Crystal; Space group; Functional; Pugh ratio (K/G); Longitudinal acoustic velocity [km s⁻¹]; Sound velocity v_T (shear mode) [km s⁻¹]; Average sound velocity [km s⁻¹]; Debye temp. [K]; Glass limit of κ_lat [W/m·K]
Ti6Al2O; Fm-3m, no. 225; r²SCAN; 2.25; 7.18; 3.79; 4.24; 512; 1.4